According to the RPA on the spins' coupling (on r2SCAN+U's orbitals), Ba2MnF6 in P-3m1 (remark: too small to rank the orders) has a lead of parallel spins by the RPA of 0.0 meV per magnetic atom. At the r2SCAN+U level, FeZrF6 in P-1 shows a bulk modulus of 8 GPa. At the r2SCAN+rVV10 level, Na2SiP2 in Ibam shows a shear modulus of 15 GPa and a Young's modulus of 40 GPa. At the r2SCAN level, CoInSn(102) surface in Pnma shows a surface energy of 0.85 J/m2. At the r2SCAN level, MnAlB in Cmcm shows a shear modulus of 106 GPa and a Young's modulus of 250 GPa. At the r2SCAN level, Mn3Ga in Fm-3m shows a formation energy of -0.16 eV/atom. At the r2SCAN+DMFT at 600 K with a fixed double counting level, TiCrAs in P-62m shows a magnetic ions' share of the states at the poorer edge of the gap by DMFT, taken as 0 if there is no gap or a wide band sets it of 0.00 %. At the r2SCAN level, Co5GaS8(311) surface in F-43m shows a surface energy of 0.91 J/m2. At the r2SCAN level, scheelite-type SrMoO4 in I41/a shows a density of 4.69 g/cm³, an energy above competing phases of -256 meV/atom and a cohesive energy of 5.90 eV/atom. Experiment gives it a density of 4.662 g/cm³ (298 K). At the the RPA on formation and cohesion (on r2SCAN's orbitals) level, fcc lanthanum in Fm-3m shows a formation energy by the RPA of 0.00 eV per atom. According to r2SCAN, FeRh4Ga5 in P4/mmm has a magnetic moment of 0.00 μB/atom. At the r2SCAN level, Li3Sc5S8 in R-3m shows a shear modulus of 52.9 GPa and a Young's modulus of 128 GPa. At the r2SCAN level, SrMg2Pd in Cmcm shows a density of 3.97 g/cm³, an energy above competing phases of -16 meV/atom, a cohesive energy of 2.78 eV/atom and a states at Fermi level of 0.60 per eV per atom. According to r2SCAN with spin-orbit coupling, self-consistent, Fe2Ni9Cu in P4/mmm has a self-consistent anisotropy constant K in r2SCAN of -0.32 MJ/m³ and a self-consistent anisotropy energy per magnetic atom in r2SCAN of -0.024 meV. At the r2SCAN+rVV10 level, Na2Sn2S5 in C2/c shows a volume of 23.5 Å³/atom. At the r2SCAN level, gadolinium orthogallate in Pnma shows a bulk modulus of 196 GPa.